{"formula": "4H-silicon carbide", "case": "substitutional nickel impurity at the silicon site, 4H polytype, charge +1, spin 1/2, on the hexagonal site of Si, about Cs symmetry, nucleus: C with 3 Si at 1.87 to 1.88 Å and 1 Ni at 1.94 Å, 1.94 Å from the atom with the most spin", "xc": "DD-PBE0 on HSE06 geometries", "A_iso(¹³C) [MHz]": 64.3, "¹³C anisotropic hyperfine parameter b (A∥ = a + 2b) [MHz]": 24.8, "Voronoi spin population of the atom [electrons]": 0.253}
{"formula": "all-amorphous SiO2-on-InGaZnO4 stack", "case": "Si atom (bonded to 4 O at 1.58 to 1.76 Å; 3.0 Å from the defect's centre; 5.4 Å into the amorphous SiO2 from the interface) at an O vacancy (charge +2; 3.0 Å into the amorphous SiO2 from the interface) in a stack", "xc": "PBEsol ΔSCF on HSE06 geometries", "remark": "atoms' shifts narrowly missed their lab check; one small model of the interface; includes a wider rearrangement of the stack; atoms move off their sites; the frozen core made Si's shifts 12% too large in test molecules", "final-state component of the Si 2p CLS vs. the same atom in the defect-free cell [eV]": -0.05}
{"formula": "hydroxylated alpha-Al2O3 (0001) carrying 15.3 × 10¹⁴ bridging OH/cm²", "case": "band of the O-H stretch of weakly hydrogen-bonded OH bonded to two Al (the lower in wavenumber of 2 such; one mode per cell) at the reacting site after the step O-H* + MoOCl4 → O-MoOCl3* + HCl, 1.4 nm² cell", "xc": "rev-vdW-DF2", "remark": "such values missed their lab check in r2SCAN+rVV10; the product may have lower forms", "wave number (harmonic) [cm⁻¹]": 3440}
{"formula": "bare TiN(100) surface versus an amorphous SiO2 surface with 4.1 OH per nm²", "case": "initial uptake of MoOF4 after the inhibitor acetic acid (100 Pa; a full layer wherever it stays), precursor at 10 Pa", "xc": "transition-state theory on r²SCAN+rVV10 (no better than guessing on published processes)", "remark": "this method missed its lab check on sticking probabilities; first steps on ideal surfaces, not a film's selectivity; one patch of a glass that a learned potential made; the limits are for a further step that takes 1 s or no time; the slab has a lower form; this approach missed its lab check on selectivity; uptake on TiN(100) may be too low", "log₁₀ of uptake rate on TiN(100) over SiO2 (lower limit, 250 °C)": -4.8, "upper-bound log10 uptake-rate ratio TiN(100)/SiO2 at 250 °C": 11.1}
{"formula": "gas-phase dissociative electron attachment e⁻ + HfMeF → HfF⁻ + CH3", "xc": "ωB97M-V//ωB97X-D3(BJ)", "remark": "not checked against measurements; the spin-orbit correction may lower a closed shell slightly too much", "0 K thermochemical threshold energy [eV]": 2.93}
{"formula": "disilicon dinitride oxide", "sg": "Cmc2_1", "case": "nitrogen on the oxygen site adjacent to a vacancy on the oxygen sublattice, charge 0, spin 1/2, about Cs symmetry, nucleus: Si with 3 N at 1.75 to 1.77 Å, 3.02 Å from the atom with the most spin, mean of 2 alike", "xc": "PBEsol on HSE06 geometries", "remark": "the isotropic part lacks core polarization", "isotropic HFCC of ²⁹Si [MHz]": 4.39, "anisotropic part b of the silicon-29 hyperfine interaction (where A∥ = a + 2b) [MHz]": -0.41}
{"formula": "the reaction C2H2* → 2 CH* on Ir(111) precovered with 16.5 Si per nm²", "case": "1.03 nm² cell", "xc": "harmonic transition-state theory on optB88-vdW//rev-vdW-DF2", "remark": "the same calculation in rev-vdW-DF2 missed its lab check on clean surfaces' barriers; the surface itself rearranges; the layer has a lower arrangement that the search missed; the layer is metastable", "log10(k_1/s⁻¹), forward step, T = 200 °C": -5.9, "log10(k_1/s⁻¹), forward step, T = 300 °C": -2.5, "log10(k_1/s⁻¹), forward step, T = 400 °C": -0.1}
{"formula": "gaseous RhH(acac)I", "case": "acac: acetylacetonate", "xc": "ωB97X-D3(BJ)", "electric dipole moment [D]": 6.87}
{"formula": "fluorite calcium fluoride", "case": "substitutional indium impurity at the calcium site, with the pure elements as reservoirs", "xc": "hybrid DFT (HSE06)", "remark": "not checked against measurements", "formation energy (E_F = E_g/2) [eV]": 4.86, "equilibrium charge state for a mid-gap Fermi level [e]": 1, "charge-state +1 formation energy (E_F at the VB maximum) [eV]": 0.14, "charge-state -1 formation energy (E_F at the VB maximum) [eV]": 12.40, "charge-state -3 formation energy (E_F at the VB maximum) [eV]": 30.87}
{"formula": "one CH4 molecule on a freestanding h-BN monolayer with one hydrogen-passivated nanopore (a six-atom hexagon removed, 6 rim atoms, one H per rim atom)", "case": "at the transition state for passing through", "xc": "r²SCAN+rVV10", "max. harmonic vib. freq. of the guest (frozen host) [cm⁻¹]": 3212, "2nd largest harmonic wavenumber from the guest-only partial Hessian (sheet frozen) [cm⁻¹]": 3180, "guest harmonic frequency ω (mode 3 in descending order, sheet held stationary) [cm⁻¹]": 3175, "4th largest harmonic eigenfrequency of the guest with the host lattice fixed [cm⁻¹]": 3056, "5th largest harmonic eigenfrequency of the guest with the host lattice fixed [cm⁻¹]": 1560, "6th largest harmonic eigenfrequency of the guest with the host lattice fixed [cm⁻¹]": 1551}
{"formula": "SiOCH, modeled as methylated amorphous SiO2 with 2.8 Si-CH3 and 1.4 OH per nm²", "case": "1,2,4-triazole adsorbed, 1.45 nm² cell", "xc": "HSE06-D3(BJ)//r²SCAN+rVV10", "remark": "not checked against measurements; one patch of a glass that a learned potential made; the slab may have a lower form", "energy change on adsorption of the intact molecule (negative if bound) [eV]": -1.04}
{"formula": "amorphous In-Ga-Zn oxide (In:Ga:Zn = 2:1:3)", "case": "O atom (bonded to 1 In, 1 Ga and 1 Zn; 2.83 Å from the defect) at interstitial H (charge +1; as a hydroxyl; nearest metals Ga at 2.4 Å, In at 2.6 Å, In at 2.7 Å, In at 2.8 Å and In at 3.1 Å)", "xc": "LAK on r²SCAN geometries", "remark": "such values missed their lab check; a learned potential made the glass", "¹⁷O quadrupolar coupling constant C_Q [MHz]": 2.84}
{"formula": "gas-phase dissociative ionization e⁻ + ZrCpF3 → ZrCpF2⁺ + F + 2 e⁻", "xc": "B2GP-PLYP-D3(BJ)//ωB97X-D3(BJ)", "remark": "not checked against measurements", "0 K thermochemical threshold energy [eV]": 13.22}
{"formula": "hafnium orthosilicate", "sg": "I4_1/amd", "case": "substitutional fluorine impurity at the oxygen site adjacent to a vacancy on the oxygen sublattice, charge +1, atom: Si with 2 O at 1.65 Å and 1 F at 1.79 Å, 1.3 Å from the defect", "xc": "HSE06 ΔSCF on r²SCAN geometries", "remark": "such values missed their lab check; the frozen core may make Si's shifts 10 to 20% too large", "Si 2p core-level binding energy shift from the defect-free crystal [eV]": -0.03}
{"formula": "gaseous nPr", "case": "name: propyl radical", "xc": "ωB97M-V//ωB97X-D3(BJ)", "remark": "the ion is at best metastable", "electron affinity (adiabatic) [eV]": -0.07}
{"formula": "gaseous Ga(NMe2)", "case": "name: (dimethylamido)gallium", "xc": "PBE0-D3(BJ)//ωB97X-D3(BJ)", "vertical IP [eV]": 7.84}
{"formula": "CHF3 adsorbed on bare monoclinic ZrO2(-111)", "case": "coverage 0.75 per nm², intact", "xc": "RPBE-D3//r²SCAN+rVV10", "remark": "not checked against measurements", "E_ads (negative for stable adsorption) [eV]": -0.39}
{"formula": "amorphous In-Ga-Zn oxide (In:Ga:Zn = 4:1:1)", "case": "In atom (with a share of the trapped electrons; neighbours O at 2.11, 2.14, 2.26 and 2.35 Å; H at 2.25 Å; nearest metal In at 2.90 Å; 1.99 Å from the defect) at an O vacancy holding one H (charge -1; as H on metal; the missing O was bonded to 4 In; nearest metals In at 1.8 Å, In at 2.0 Å, In at 2.6 Å, In at 2.8 Å and In at 3.4 Å)", "xc": "r²SCAN ΔSCF", "remark": "not checked against measurements; a learned potential made the glass; it may ionize in a larger cell; metals trap two of the electrons, and in HSE06 such forms are almost never as stable as charge +1; without the cell's charged background, about 0.2 eV higher per unit of positive charge", "XPS chemical shift ΔE_b of the In 3d level relative to its mean in the defect-free film [eV]": -0.41}
{"formula": "reaction Ti(CH3NCH2)(N(CH3)2)2(Cp)* → Ti(N(CH3)2)2(Cp)* + CH3NCH2* on Al-terminated γ-TiAl(110)", "xc": "r²SCAN+rVV10//rev-vdW-DF2", "remark": "this method puts whole depositions too far uphill; the slab's lower magnetic state isn't used", "reaction energy relative to isolated adsorbed species, without coadsorbate interactions [eV]": -1.39}
{"formula": "an interstitial O2 molecule in amorphous In-Ga oxide (In:Ga = 1:1)", "case": "at a site beside a void where it rests at charge 0 as a triplet O2 molecule, with O bonded to no metal, and O bonded to no metal", "xc": "HISS", "remark": "a learned potential made the glass; not checked against measurements, and a related check on crystals missed; one site in one model", "(0/2-) transition level below the conduction band [eV]": 0.79, "(0/-) acceptor level below the conduction band [eV]": 0.90, "(-/2-) double acceptor level below the conduction band [eV]": 0.67}
{"formula": "reaction MoF5(g) + 13/2 SiHCl3(g) → MoSi2(s) + 13/4 SiCl4(g) + 5/4 SiF4(g) + 13/2 HCl(g), per MoF5 consumed", "xc": "r²SCAN+rVV10//rev-vdW-DF2", "remark": "this method missed its lab check, putting depositions too far uphill", "reaction energy (electronic) [eV]": -2.22, "Δ_rG at 200 °C, p_i = 1 bar for every gas [eV]": -3.80, "Δ_rG at 300 °C, p_i = 1 bar for every gas [eV]": -4.11, "Δ_rG at 400 °C, p_i = 1 bar for every gas [eV]": -4.42}
{"formula": "hydroxylated monoclinic HfO2(-111) surface with terminal and bridging OH densities of 2.3 and 2.3 nm⁻², respectively", "case": "reaction O-H* + Ti(OiPr)4 → O-Ti(OiPr)3* + iPrOH (first ligand exchange), 1.31 nm² cell", "xc": "rev-vdW-DF2//r²SCAN+rVV10", "remark": "r2SCAN+rVV10 missed its lab check on barriers; includes a rearrangement after desorption", "energetic span δE, max(E_j − E_i) with state j after state i, desorption included [eV]": 0.71}
{"formula": "bare RuAl(110)", "case": "C atom (in C8H12Pt; bonded to H and 2 C, and to Ru of the surface; C-C 1.46 to 1.47 Å, C-surface Ru 2.16 Å) of reacted Pt(MeCp)Me3 (split into C8H12Pt (on Al and Ru), CH3 (on Al and Ru) and H (on Ru)), coverage 1.00 per nm²", "xc": "r²SCAN ΔSCF on r²SCAN+rVV10 geometries", "remark": "its lab check passed, but had no case like this; other products may be lower", "C 1s BE (vs. E_F, one-point calibration to experiment) [eV]": 284.42}
{"formula": "amorphous InGaZnO4 cooled from the melt at 270 K/ps", "case": "O atom (bonded to 1 In, 1 Ga and 2 Zn; 3.71 Å from the defect) at an O vacancy holding one H (charge -1; as H on metal; the missing O was bonded to 2 In and 1 Ga; nearest metals In at 1.8 Å, Ga at 2.1 Å, In at 2.4 Å, In at 3.5 Å and Ga at 3.5 Å)", "xc": "HSE06 on r²SCAN geometries", "remark": "such values missed their lab check; a learned potential made the glass; it may ionize in a larger cell; metals trap two of the electrons, and in HSE06 such forms are almost never as stable as charge +1; the sign means little, as η is near 1", "¹⁷O quadrupolar coupling constant C_Q [MHz]": -2.48}